Simulation summary

Compound; Space group; Case; Functional; Remark; Electron band mass [m₀]; experiment
AlIn₂Y₃N₆; P4mm; -; DFT-PBE; -; 0.13; -
scheelite HfGeO₄; -; -; DFT-PBEsol; -; 0.73; -
LiAlTe2; R3m; -; LAK; -; 0.17; -
TiO₂-II; -; +2% [010] uniaxial strain, lateral dimensions fixed; GFN1-xTB (tight binding); doubtful; 4.93; unstrained TiO2 (anatase, I41/amd): electron mass 1 m_e (smallest effective mass, slightly oxygen-deficient)
ordered Sn₀.₇₅Si₀.₂₅C; P-43m; -; DFT-PBEsol; -; 0.46; -
BiScCaTe₂Se₂; P2/m; -; DFT-PBEsol; doubtful; 0.45; -
Ge₂COS; Cc; (001) plane strained biaxially by -1.5%; DFT-PBE; -; 0.38; -
ordered Hf₀.₄Zr₀.₆O₂; C2/m; applied [001]–[010] shear of +4.5%; DFT-r2SCAN; -; 0.95; -
GeAs2-type SiP₂; -; applied [010]–[001] shear of +4.5%; r2SCAN+D3(BJ); -; 0.32; -
AlScO₃; Pm-3m; -; DFT-PBEsol; -; 0.59; -
NaLi3H4; Pmmm; -0.75% biaxial strain in the (100) plane; mBJ; -; 0.54; -
ordered Mg₀.₂Zn₀.₈S; R3m; (0001) plane strained biaxially by +2%; DFT-PBE; -; 0.18; -
InGa2P2As; P3m1; at 6 GPa; DFT-r2SCAN; -; 0.21; -
cubic BaTiO3; Pm-3m; +0.5% uniaxial strain along [110]; DFT-PBEsol; -; 0.56; unstrained BaTiO3 (phase not stated): electron mass 10 m_e (smallest effective mass, slightly oxygen-deficient)
alpha-SnBaP₂O₈; -; +2.4% [001] uniaxial strain, lateral dimensions fixed; DFT (LDA); -; 0.63; -
ordered W₀.₂₅Mo₀.₇₅S₂; Imm2; -; r2SCAN+rVV10; doubtful; 0.56; -
Nb₂LiKO₆; R32; -; DFT-PBEsol; -; 0.48; -
In₂Ba₂O₅; Ima2; -; DFT-r2SCAN; -; 0.28; -
ZnCd₄Mg₂Se₇; R3m; -; DFT-PBEsol; -; 0.09; -
Al₂GaInN₄; P3m1; -; revPBE; -; 0.18; -
MnVSr₃O₈; R3m; -; DFT-PBEsol; -; 1.80; -
ordered Hf₀.₇₅Ti₀.₂₅O₂; C222; (001) biaxial strain, ε∥ = +2%, ε⊥ = 0; LDA+U; -; 0.97; -
TiSi₃C₄; P3m1; -; DFT-r2SCAN; -; 0.91; -
cubic AlP; -; (111) biaxial strain, ε∥ = +1.6%, ε⊥ = 0; DFT-PBE; -; 0.34; -